{"compound": "CuInTiS4", "space_group": "Imma", "method": "r2SCAN with spin–orbit coupling", "remark": "The undoped crystal's own electrons and holes change the coefficient by 10 μV/K or more up to 10¹⁹ per cm³ at 300 K, up to 10²⁰ at 600 K and up to 10²¹ at 900 K, and the second set's often at heavier doping and lower temperature too. Those values hang on the gap, and on giving electrons and holes the same relaxation time. r2SCAN can close a real gap. HSE06 gives these bands a gap of 0.58 eV", "undoped Seebeck coefficient (300 K) [μV/K]": 27, "undoped Seebeck coefficient (600 K) [μV/K]": 14, "undoped Seebeck coefficient (900 K) [μV/K]": 14}
{"compound": "BaCdAsF", "space_group": "No. 129", "method": "HSE06 with spin–orbit coupling", "undoped Seebeck coefficient (900 K) [μV/K]": -346}
{"compound": "ZnIn2Se4", "space_group": "I-4", "method": "r2SCAN with spin–orbit coupling", "undoped Seebeck coefficient (a, 900 K) [μV/K]": -536, "undoped Seebeck coefficient (c, 900 K) [μV/K]": -503}
{"compound": "CuPt-type InGaP2", "method": "HSE06 with spin–orbit coupling", "undoped Seebeck coefficient (900 K) [μV/K]": -426}
{"compound": "Ba5Sb3F", "space_group": "I4/mcm", "method": "HSE06 with spin–orbit coupling", "undoped Seebeck coefficient (a, 600 K) [μV/K]": 77, "undoped Seebeck coefficient (a, 900 K) [μV/K]": 63, "undoped Seebeck coefficient (c, 600 K) [μV/K]": -664, "undoped Seebeck coefficient (c, 900 K) [μV/K]": -529}
{"compound": "PbSe", "space_group": "No. 63", "method": "r2SCAN with spin–orbit coupling", "remark": "The undoped crystal's own electrons and holes change the coefficient by 10 μV/K or more up to 10¹⁹ per cm³ at 900 K, and the second set's often at heavier doping and lower temperature too. Those values hang on the gap, and on giving electrons and holes the same relaxation time. r2SCAN usually makes a gap too narrow. HSE06 gives these bands a gap of 0.88 eV", "undoped Seebeck coefficient (600 K) [μV/K]": 64, "undoped Seebeck coefficient (900 K) [μV/K]": 3}
{"compound": "AlB2-type HfB2", "method": "r2SCAN with spin–orbit coupling", "remark": "The undoped crystal's own electrons and holes change the coefficient by 10 μV/K or more up to 10²¹ per cm³ at 300 K, up to 10²¹ at 600 K and up to 10²¹ at 900 K, and the second set's often at heavier doping and lower temperature too. Those values, of which some even have their sign reversed, hang on the overlap, and on giving electrons and holes the same relaxation time. r2SCAN can close a real gap. HSE06 gives these bands no gap", "undoped Seebeck coefficient (a, 300 K) [μV/K]": -11, "undoped Seebeck coefficient (a, 600 K) [μV/K]": -21, "undoped Seebeck coefficient (a, 900 K) [μV/K]": -31, "undoped Seebeck coefficient (c, 300 K) [μV/K]": -11, "undoped Seebeck coefficient (c, 600 K) [μV/K]": -23, "undoped Seebeck coefficient (c, 900 K) [μV/K]": -34}
{"compound": "ZnTe", "space_group": "P6422", "method": "HSE06 with spin–orbit coupling", "undoped Seebeck coefficient (a, 900 K) [μV/K]": -517, "undoped Seebeck coefficient (c, 900 K) [μV/K]": -56}
{"compound": "Bi3AsSe3", "space_group": "No. 11", "method": "HSE06 with spin–orbit coupling", "undoped Seebeck coefficient (best conducting, 300 K) [μV/K]": 7, "undoped Seebeck coefficient (best conducting, 600 K) [μV/K]": -3, "undoped Seebeck coefficient (best conducting, 900 K) [μV/K]": -37, "undoped Seebeck coefficient (second, 300 K) [μV/K]": -108, "undoped Seebeck coefficient (second, 600 K) [μV/K]": -143, "undoped Seebeck coefficient (second, 900 K) [μV/K]": -149}
{"compound": "Ge2TeS2", "space_group": "No. 9", "method": "r2SCAN with spin–orbit coupling", "undoped Seebeck coefficient (900 K) [μV/K]": -20}
{"compound": "Zr3AlC2 MAX phase", "method": "r2SCAN with spin–orbit coupling", "remark": "The undoped crystal's own electrons and holes change the coefficient by 10 μV/K or more up to 10²¹ per cm³ at 300 K, up to 10²¹ at 600 K and up to 10²¹ at 900 K, and the second set's often at heavier doping and lower temperature too. Those values hang on the overlap, and on giving electrons and holes the same relaxation time. r2SCAN can close a real gap. HSE06 gives these bands no gap", "undoped Seebeck coefficient (a, 300 K) [μV/K]": 8, "undoped Seebeck coefficient (a, 600 K) [μV/K]": 14, "undoped Seebeck coefficient (a, 900 K) [μV/K]": 17}
{"compound": "Y2Se3", "space_group": "No. 12", "method": "r2SCAN with spin–orbit coupling", "undoped Seebeck coefficient (900 K) [μV/K]": -321}